Calculated properties

Task: estimate the r2SCAN+rVV10 with HSE06 band edges result for Au on Zn's site in MgZnSe2 (space group P-4m2) (an ordered alloy) (remark: such peaks were too low in GaN; this method missed its lab check on levels).
Answer: E_em (radiative e⁻ capture, initial charge 0) 1.53 eV